Simulation summary

According to r2SCAN molecular dynamics, the recoil ejection of SiHF from the surface of HF-modified H:Si0.5Ge0.5(100)-(2×1) (3.3 added HF/nm², originally one H per dimer atom) (5.479 eV of recoil energy imparted along the outward normal to the entire SiHF moiety, attached via 2 Si–Ge bonds with its Si lying 3.13 Å beneath the topmost atom, 1.22 nm² simulation cell, 0 K, single run) has a magnetic moment summed over the atomic spheres of the SiHF at 212.54 fs of 0.00 Bohr magnetons, a magnetic moment summed over the atomic spheres of the SiHF at 275.54 fs of 0.00 Bohr magnetons and a magnetic moment summed over the atomic spheres of the SiHF at 340.04 fs of 0.00 Bohr magnetons.